Simulation summary

According to r²SCAN, the cobalt nickel arsenide CoNiAs (Cmcm) has an enthalpy of formation of -0.01 eV/atom.